According to r2SCAN with semicore states, an O atom (bonded to 2 In and 2 Zn at 2.03 to 2.22 Å) in non-crystalline InGaZnO₄ (defect-free, quenched sample 5) (remark: such values missed their lab check; a learned potential made the glass) has a ¹⁷O quadrupole coupling C_Q (eQV_zz/h) of 2.06 MHz.